Within HSE06 hybrid DFT, H_i near the SiO2/Si0.75Ge0.25(110) interface, Si0.75Ge0.25 coherently strained to Si (Si0.75Ge0.25 side of interface 1, 0.2 Å in, coordinated by 1 Si when charged +1 and by 1 Si when charged -1) (remark: one site in one model; one charge is only metastable; its rebonding leaves an atom further out short of a bond; this method missed its lab check; includes rebonding) is found to have a vertical level above valence band of Si0.75Ge0.25 (charge 0 to +1) of -0.19 eV, a relaxation energy after the vertical transition (charge 0 to +1) of 1.21 eV and a mass-weighted displacement ΔQ between the charge states (+1/0) of 7.1 amu^½ Å.